Simulation summary

HSE run on VSn2GaLa12O24 [R-3] finished: calculated minimum direct band gap = 1.78 eV, calculated E_gap with SO coupling = 1.77 eV
r²SCAN run on Bi10Cu11Sb2S23 [Pm] finished: cell volume per atom = 23 A^3/atom
r²SCAN run on CsPt3O6 [Cmcm], (312) surface finished: surface energy γ = 0.3 J m⁻²
r2SCAN+rVV10 run on Ra(NO3)2 (radium nitrate) [P-1], (0 1 0) surface (remark: perhaps lowered by a distortion) finished: surface energy γ = 0.3 J m⁻²
r2SCAN+rVV10 run on MoWSe2S2 [P-6m2], (10-13) surface (remark: may be polar) finished: surface energy γ = 1.2 J m⁻²
r²SCAN run on Nb9O25P [C2] finished: B0 = 169 GPa
r2SCAN+rVV10 run on CsNb3SnSb2 [C2/m] finished: mass density = 6.83 g cm⁻³, atomisation energy per atom = 4.71 eV/atom, total DOS at the Fermi energy = 0.181 per eV per atom
r²SCAN run on Nb3Cu2O10 [P21/c] finished: B0 = 178 GPa
r2SCAN+rVV10 run on Nb16CsSi4Te16 [P4/m] finished: shear elastic modulus = 14 GPa, Young's modulus E = 35 GPa
r²SCAN run on Zr2In2AgRbF16 [P-1], (2 -1 0) surface finished: surface energy γ = 0.4 J m⁻²
r²SCAN run on Sn2Ta [Fddd] finished: mass density = 10.36 g cm⁻³, formation energy with respect to competing phases = 47 meV/atom, atomisation energy per atom = 4.82 eV/atom, total DOS at the Fermi energy = 0.51 per eV per atom
r2SCAN+U run on NiZnGeO4 [P4122] finished: total magnetic moment per atom = 0.0 Bohr magnetons per atom
r²SCAN run on Ni2NbSi2 [I4/mmm], (1 0 4) surface, non-spin-polarized finished: surface energy γ = 2.0 J m⁻²
r2SCAN+rVV10 run on BiSn2Ga [I-42d] finished: cell volume per atom = 33 A^3/atom
HSE run on BiCsO2 [C2/c] finished: total magnetic moment per atom = 0.0 Bohr magnetons per atom
r²SCAN run on ThYLa2N4 [P2/m] finished: surface energy γ of the lowest-energy face in its most stable termination = 0.87 J m⁻², work function Φ for the most stable facet and termination = 1.45 eV
r²SCAN run on Ga3Y2La3O12 [Ia-3d] finished: total magnetic moment per atom = 0.0 Bohr magnetons per atom
r²SCAN run on B2 ScIr [Pm-3m], (111) surface finished: WF = 3.8 eV
r²SCAN run on ReNb10AlSr8Tl4O40 [P4/m] finished: closest approach in energy of the top valence band to the next lower band around the VBM = 0.00 eV, magnitude of the exchange splitting of the valence band edge = 0.00 eV
r²SCAN run on Ta2N3 [Cmcm], (0 2 3) surface finished: surface energy γ = 1.7 J m⁻²
r²SCAN run on GaTi4O3 [P-3m1] finished: mass density = 4.94 g cm⁻³, atomisation energy per atom = 5.70 eV/atom, total DOS at the Fermi energy = 0.374 per eV per atom
GGA-PBEsol run on PaBiK2O6 [Fm-3m] finished: B0 = 131 GPa
r²SCAN run on BiSnMn3 [R-3m], (0001) surface finished: WF = 4.3 eV
HSE run on Mg3B2N4 [Ccce] finished: total magnetic moment per atom = 0.0 Bohr magnetons per atom